First-principles data

Compound, Symmetry, Case, Method, Result, observed
Ir4CoY, "Cmmm, No. 65", -, DFT-PBEsol, calculated energy gap 0.00 eV, -
H3Se2, "P1, No. 1", at 4 GPa, B3LYP, calculated energy gap 3.15 eV, -
Hf2In2C, R-3m, +1.5% biaxial strain in the (0001) plane, DFT-r2SCAN, lattice constant a 3.380 Å; unit-cell parameter c 30.20 Å; crystal density 9.981 g/cc; average nearest-neighbour interatomic distance 2.491 Å; min. In–1NN distance 2.797 Å; longest In bond length in the first coordination shell 3.380 Å, -
Mo2CaBaO8, "I-4, No. 82", -, SCAN, lowest photon energy hν with α ≥ 10 μm⁻¹ 4.400 eV; 589 nm reflectivity 13.55 %; n at 589 nm 2.165; 589 nm extinction coefficient 0.000; n at 193 nm 2.107; 193 nm extinction coefficient 0.616, -
CrTlF6, "R-3, No. 148", -, DFT-HSE06, calculated energy gap 3.82 eV, -
Zn3Cd3SSe5, "Cm, No. 8", -, MACE-MPA-0 (machine-learned potential), E_form -0.67 eV atom⁻¹, -
Mn2N, Pbcn, spins ferromagnetic, optB88-vdW, magnetic moment 1.16 μB/atom, -
SnHgLi2S2Se2, "Fmm2, No. 42", -, DFT-HSE06, "crystal density 4.710 g/cc; average nearest-neighbour interatomic distance 2.470 Å; lattice constant a 8.131 Å; b lattice parameter 8.287 Å; unit-cell parameter c 11.62 Å; ⟨d_NN⟩ (Sn site, 4-fold coordination) 2.471 Å", -
2H-tantalum diselenide, -, uniaxially strained by +1.2% along [1-100], rVV10, calculated energy gap 0.00 eV, "unstrained TaSe2 (2H, P63/mmc): band gap 0 eV (a metal, no gap)"
Li3NbS2Se2, Cmm2, -0.8% biaxial strain in the (100) plane, PBEsol+DMFT, maximum PM-phase persistent d-shell moment 0.055 μ_B; largest instantaneous d-electron local moment 1.662 μ_B, -
C4Cl3CoO4Pb, "R3, No. 146", -, r2SCAN+rVV10, mean atomic volume 19.6 A^3/atom, -
HgCd2S2Te, "Imm2, No. 44", -, Stillinger-Weber (force field), lowest q = 0 optical phonon frequency ν_opt (minus sign if imaginary) 67.57 1/cm, -